First-principles data

[DFT-r2SCAN] interstitial Nb in amorphous Ta40W35Si25, relaxed from the largest voids, site-averaged (remark: a learned potential made the glass): Bader charge of Nb at its equilibrium site = 0.51 e, atomic volume of Nb at its relaxed site from Bader analysis = 15.5 Å^3, magnetic moment on Nb at its relaxed site = 0 μB, shortest interatomic distance from Nb after relaxation = 2.50 Å
[DFT-r2SCAN] trigonal ditungsten carbide (P-31m, No. 162), added Nb atom, W-site kick-out, with the displaced W kept in the cell: Bader charge on Nb = 1.36 e, Nb site moment, m(Nb) = 0 μB, defect relaxation volume = 18.9 Å^3, minimum Nb-C distance = 2.15 Å, minimum Nb-W distance = 2.75 Å
[DFT-r2SCAN] monoclinic HfO2 (P21/c), Nb on Hf's site next to a vacancy of O, charge +1, on the O site with 4 Hf at 2.14 to 2.25 Å, atom: Nb with 6 O at 1.93 to 2.25 Å, part of the defect (remark: the vacancy's electrons may be shared out unevenly): Nb Bader charge q (ground state) = 2.08 e
[DFT-r2SCAN] added Nb atom in a-SiN:H (H content 20 at.%), total cell charge +3, mean over cells of the lowest-energy site (remark: the glass is a bond-switching model; the guest binds to a flaw of the glass in some cells): Bader charge on the Nb atom = 1.96 e, total magnetic moment = 1.5 μB